Calculations on Cu4ZnS3 (space group I-4m2) with HSE06 hybrid DFT yield a computed band gap of 0.9 eV.
Calculations on Cd7(SH)S6Cl (space group P21/m) with HSE06+D3 yield a computed band gap of 2.4 eV.
Calculations on Cs2LiAlAs2 (space group Ibam) with r2SCAN meta-GGA yield a computed band gap of 1.8 eV.
Calculations on RaSrWO5 (space group Pnma) with HSE06 hybrid DFT yield a computed band gap of 4.2 eV.
Calculations on Ti6O2N (space group P-31m) with r2SCAN meta-GGA yield a computed band gap of 0.0 eV.
With r2SCAN+rVV10, we obtain for Ba2Sr2O(O2)3 (space group P4/m) a computed band gap of 2.9 eV.
Calculations on Rb3Ca2SbO6 (space group C2/m) with HSE06 hybrid DFT yield a computed band gap of 4.3 eV.
Calculations on CsLiO (space group R-3m) with G0W0 with spin-orbit coupling yield a computed band gap of 3.4 eV.
With r2SCAN meta-GGA, we obtain for PaPt (space group Pm-3m) a computed band gap of 0.0 eV.
Calculations on InGa3Sb3As (space group Pmn21) with HSE06 hybrid DFT yield a computed band gap of 0.5 eV.
With r2SCAN+rVV10, we obtain for TiS (space group Pmmn) a computed band gap of 0.0 eV.
With HSE06 hybrid DFT, we obtain for RbSbTe2 (space group I-4m2) a computed band gap of 1.6 eV.
Calculations on LaGaTe2 (space group P21/m) with r2SCANh yield a computed band gap of 1.7 eV.
Calculations on Be2ZnP6 (space group P-1) with HSE06 hybrid DFT yield a computed band gap of 1.6 eV.
With r2SCAN meta-GGA, we obtain for Al2Ti3O2N4 (space group R-3m) a computed band gap of 0.0 eV.
Calculations on Sn7Ge24MoSbTe31 (space group R3m) with r2SCAN+rVV10 yield a computed band gap of 0.0 eV.
Calculations on Sc4Al2O9 (space group P21/c) with DFT (PBEsol) yield a computed band gap of 4.3 eV.
With r2SCAN+rVV10, we obtain for RbAlSi (space group P4/nmm) a computed band gap of 0.0 eV.
With HSE06 hybrid DFT, we obtain for Na2SrTeI2 (space group Pmmn) a computed band gap of 3.3 eV.
Calculations on CsSrI3 (cesium strontium iodide) (space group Cmcm) with r2SCAN meta-GGA yield a computed band gap of 4.3 eV.
Calculations on GdAl23ZrSi5O48 (space group Pm) with HSE06 hybrid DFT yield a computed band gap of 5.1 eV.
With HSE06+D3, we obtain for InI (indium(I) iodide) (space group Cmcm) a computed band gap of 1.3 eV.
With r2SCAN meta-GGA, we obtain for Y2MgBe2Si2O10 (space group P21) a computed band gap of 5.1 eV.
Calculations on K2Zn3H8 (space group P21/c) with r2SCAN meta-GGA yield a computed band gap of 4.0 eV.